Simulation summary

monoclinic SnCeTl2Te4 (P2/m); r2SCAN+rVV10; ΔH_f -0.7 eV atom⁻¹
tetragonal BiPbO2At (I4mm); DFT-r2SCAN; ΔH_f -1.1 eV atom⁻¹
orthorhombic AlZn6Ti (Cmmm); DFT-r2SCAN; ΔH_f -0.1 eV atom⁻¹
rhombohedral U3NaRb3Te8 (R-3m); r2SCAN+rVV10; ΔH_f -1.1 eV atom⁻¹